H4CdCN2OCl2 (space group P-1, no. 2), Te atom occupying a Cl lattice site (2-fold site), 1/8 substitution | r²SCAN+rVV10 | net spin magnetisation per cell 1 Bohr magnetons | largest on-site spin moment 0.386 Bohr magnetons
WIrO4 (space group Cmmm, no. 65), Cr atom occupying a W lattice site, 1/4 substitution | hybrid DFT (HSE06) | net spin magnetisation per cell 1.32 Bohr magnetons | largest on-site spin moment 2.842 Bohr magnetons
CuH3NCl (space group I213, no. 199), S atom occupying a Cl lattice site, 1/8 substitution | r²SCAN+D3(BJ)-ATM | net spin magnetisation per cell 1 Bohr magnetons | largest on-site spin moment 0.198 Bohr magnetons
SrCaSiO4 (space group P21/m, no. 11), Sb atom occupying a Si lattice site, 1/4 substitution | TASK | net spin magnetisation per cell 1 Bohr magnetons | largest on-site spin moment 0.225 Bohr magnetons